Calculated properties

Formula	Case	Method	Remark	Transition level ε(−1/−2) measured down from the CBM [eV]	Transition level ε(−1/−2) measured from the VBM [eV]
O_i in low-density a-InGaZnO4 (ρ = 5.24 g/cm³)	at a site where it rests at charge 0 as a peroxide ion, with O bonded to Ga at 1.99 Å, In at 2.21 Å, and O bonded to Zn at 2.07 Å, In at 2.25 Å, Zn at 2.29 Å	DD-PBE0	a learned potential made the glass; not checked against measurements, and a related check on crystals missed; a single hole may be bound too weakly; one site in one model; includes a lasting rearrangement of the glass; a lower form of another sort isn't counted	2.45	1.29